Calculated properties

brushite (CaHPO4·2H2O) / r2SCAN+rVV10 / hole density of states mass: 16 m_e / effective density of valence states at 300 K: 1.6e+21 per cm³ / distance to the next valence band: 0.00 eV
InGaSe3 (P21/m) / r2SCAN+rVV10 / hole density of states mass: 2.6 m_e / effective density of valence states at 300 K: 1e+20 per cm³ / distance to the next valence band: 0.04 eV